First-principles data

Formula & System & Theory & Remark & Segregation energy relative to a substitutional site in bulk Rh (negative = favorable segregation) [eV] \\
\hline
zinc impurity at the CSL Σ9 (114)[1$\bar{1}$0] symmetric tilt boundary in fcc rhodium & solute on a boundary-plane Rh site, areal density one per 1.23 nm² & r2SCAN & this method missed its lab check & -0.23 \\